| Formula | Space group | Case | Theory | Result |
|---|---|---|---|---|
| α-BaCu2Se2 | - | (001) biaxial strain, ε = +3% | PBEsol | onset of the high-absorption region (α ≥ 10/μm) 1.775 eV; reflectivity at 589 nm 36.00 %; n at 589 nm 3.825; imaginary part of the refractive index at 589 nm 0.790; n at 193 nm 1.931; imaginary part of the refractive index at 193 nm 2.153 |
| trigonal Ta2Cr3C2N3 | P3m1 | using the Ta2Mo3C2N3 cell parameters | r²SCAN | mean nearest-neighbor separation 2.161 Å; ⟨dNN⟩ (Cr site, 6-fold coordination) 2.145 Å |
| rhombohedral MgAl2GeO6 | R3 | - | r²SCAN | enthalpy of formation -2.86 eV per atom |
| tetragonal AlGaSnBi2 | I-4m2 | - | PBEsol | crystallographic density Dx 8.265 g/cm3; mean nearest-neighbor separation 2.995 Å |
| cubic Pd3Cd | Pm-3m | - | optB88-vdW | density of electronic states g(E) within roughly 0.2 eV on either side of the Fermi level 1.037 states/eV per atom; average vF 3.629 10⁵ m/s |
| hexagonal palladium silicide | - | [11-20] axis strained uniaxially by +1.5% | LAK | density of electronic states g(E) within roughly 0.2 eV on either side of the Fermi level 0.199 states/eV per atom |
| Nb2Co3Al3 | P4mm | +1.5% uniaxial strain along [110] | r²SCAN | lattice parameter a 3.840 Å; lattice constant c 7.449 Å; crystallographic density Dx 6.705 g/cm3; mean nearest-neighbor separation 2.559 Å; d_min(Co–first shell) 2.464 Å; maximum distance from Co to its first-shell neighbors 2.748 Å |
| ScIrRu2 | P4/mmm | - | MACE-MPA-0 (machine-learned potential) | minimum optical phonon frequency ω_min at the Γ point (imaginary modes negative) 40.37 1/cm |